r²SCAN predicts that LiGaSi<sub>2</sub>As<sub>4</sub> (I-4) has a ΔH<sub>f</sub> of -0.32 eV atom⁻¹.
r2SCAN+rVV10 gives CuAl<sub>2</sub>SbO<sub>6</sub> (P-1) (spin polarization neglected) a calculated E<sub>g</sub> of 0.86 eV.
r²SCAN gives Mo<sub>2</sub>MnRu<sub>3</sub>Zn<sub>2</sub> (Pn-3m) a ΔH<sub>f</sub> of -0.07 eV atom⁻¹.
r²SCAN predicts that RaCdO<sub>2</sub>(213) (I4/mcm) (remark: perhaps lowered by a distortion) has an E<sub>surf</sub> of 0.65 J m⁻².
rev-vdW-DF2 predicts that SnSiS<sub>3</sub> (C2/m) has a ρ<sub>calc</sub> of 3.37 g cm⁻³ and an E<sub>compound</sub> − E<sub>competing</sub> phases of 78 meV/atom.
r²SCAN predicts that CoPd<sub>5</sub>CuGaS<sub>2</sub> (I-4m2) has a ρ<sub>calc</sub> of 8.93 g cm⁻³, an E<sub>compound</sub> − E<sub>competing</sub> phases of 158 meV/atom, a cohesive energy of 4.06 eV atom⁻¹ and a total density of states (TDOS) at E<sub>F</sub> of 0.26 per eV per atom.
r2SCAN+rVV10 gives CsRbKAuPb<sub>3</sub>Sn (Pc) a modulus of rigidity (G) of 9 GPa and an E of 22 GPa.
HSE predicts that KGd2Cl4 (C2/m) has a calculated E<sub>g</sub> of 1.23 eV.
r2SCAN+U predicts that Y<sub>3</sub>MnO<sub>6</sub> (Cmc2<sub>1</sub>) has a magnetization M of 0.00 μ_B/atom.
r²SCAN gives Hf<sub>3</sub>VPd<sub>4</sub>Sn<sub>4</sub> (P-43m) a magnetization M of 0.09 μ_B/atom.
HSE06 fit to orders predicts that Fe<sub>2</sub>O(PO<sub>4</sub>) (C2/c) (transition: Néel) has a mean-field Néel temperature T_N from HSE06 energy mapping of 631 K, a Curie-Weiss temperature from HSE06 energy mapping of 195 K, a magnon band width W<sub>mag</sub> (HSE06 fit to spin configurations) of 140 meV and a HSE06 magnon velocity v<sub>m</sub> by the energy-mapping method of 11.3 km s⁻¹.
r²SCAN gives Ti<sub>6</sub>Mn<sub>9</sub>Ga<sub>2</sub>Si (P-3m1) (remark: the magnetic order is undecided) a max. atomic moment of 2.85 μ_B, a μ_0M_s of 0.06 T and a magnitude of the spin polarization at the Fermi level of 9 %.
r²SCAN gives V3Co2NiSi3 (Amm2) a magnetization M of 0.00 μ_B/atom.
Experimentally, TiO2 (Pbca) has a band gap of 3.2 eV (brookite, direct). HSE gives TiO<sub>2</sub>-OI a calculated lowest direct bandgap of 3.62 eV.
r²SCAN gives Ca<sub>2</sub>As<sub>2</sub>O<sub>7</sub> (Imma) a ρ<sub>calc</sub> of 4.75 g cm⁻³, an E<sub>compound</sub> − E<sub>competing</sub> phases of 115 meV/atom and a cohesive energy of 4.87 eV atom⁻¹.
GGA-PBEsol gives ScVN<sub>2</sub> (I4<sub>1</sub>/amd) a magnetization M of 0.00 μ_B/atom.
r²SCAN predicts that Zr<sub>7</sub>B<sub>3</sub> (Cmcm) has a ΔH<sub>f</sub> of -0.40 eV atom⁻¹.
r2SCAN+D4 gives YSbSe(112) (P4/nmm) an E<sub>surf</sub> of 0.72 J m⁻².
r²SCAN predicts that Ti<sub>7</sub>Ru<sub>5</sub>Os<sub>4</sub>Sb<sub>4</sub> (R3m) has a modulus of rigidity (G) of 107 GPa and an E of 274 GPa.
r2SCAN+rVV10 predicts that Na<sub>4</sub>MgWO<sub>6</sub>(011) (Fdd2) has an E<sub>surf</sub> of 1.12 J m⁻².
r²SCAN predicts that CdBe<sub>2</sub>O<sub>3</sub> (Imm2) has a ρ<sub>calc</sub> of 5.45 g cm⁻³, an E<sub>compound</sub> − E<sub>competing</sub> phases of 132 meV/atom and a cohesive energy of 5.14 eV atom⁻¹.
r²SCAN predicts that Ba3IrO6 (P63/mmc) (remark: the magnetic order is undecided) has a max. atomic moment of 1.14 μ_B and a μ_0M_s of 0.00 T.
r²SCAN predicts that K<sub>6</sub>PbMgSc<sub>4</sub>S<sub>12</sub>(10-1) (P2/m) has an E<sub>surf</sub> of 0.35 J m⁻².
derived from r2SCAN+rVV10 and from the RPA on formation and cohesion (on r2SCAN's orbitals) predicts that ordered Mg<sub>0.5</sub>Zn<sub>0.5</sub>S (I-42d) has a negative of the RPA formation enthalpy per unit volume of 10.44 kJ/cm³.
r²SCAN predicts that Mn<sub>3</sub>Ir<sub>9</sub>B<sub>4</sub> (R3m) has a modulus of rigidity (G) of 135 GPa and an E of 346 GPa.
r2SCAN+rVV10 predicts that Ti<sub>3</sub>NbP<sub>5</sub> (Pmmn) has a volume per atom of 15.2 Å^3/atom.
r²SCAN gives Sr<sub>2</sub>Sn (Pnma) (temperature: 300, carriers: electrons, doping: 19) a second-best-axis μ<sub>n</sub> at 300 K computed with AMSET of 63 cm2/V·s, a fraction of electron scattering due to polar phonons in the pure crystal at 300 K of 99 %, a Fröhlich scattering rate for electrons in the pristine material at 300 K of 47.1 per ps, a μ<sub>e</sub> (n = 10¹⁹ cm⁻³, 300 K, AMSET) of 255 cm2/V·s, a σ (AMSET, n<sub>e</sub> = 10¹⁹ cm⁻³, T = 300 K) of 408 S/cm and an AMSET power factor at 300 K and optimal electron doping along the most favourable axis of 25.4 μW/(cm K²).
r2SCAN+rVV10 gives HfSn<sub>2</sub>O<sub>6</sub> (Pnnm) a ρ<sub>calc</sub> of 7.76 g cm⁻³, an E<sub>compound</sub> − E<sub>competing</sub> phases of 21 meV/atom and a cohesive energy of 5.98 eV atom⁻¹.
r2SCAN+U+rVV10 predicts that V<sub>2</sub>MoO<sub>7</sub> (P-1) has a max. atomic moment of 1.39 μ_B, a μ_0M_s of 0.00 T and an energy of the lowest non-ferromagnetic order relative to the ferromagnetic state of -4 meV per magnetic atom.
r2SCAN+rVV10 predicts that AgBiTeSe (R3m) has a compression modulus of 61 GPa.
r²SCAN predicts that GeRuO<sub>3</sub> (Cmc2<sub>1</sub>) has a volume per atom of 10.1 Å^3/atom.
r²SCAN gives Zn<sub>3</sub>TeO<sub>6</sub> (C2/c) a compression modulus of 137 GPa.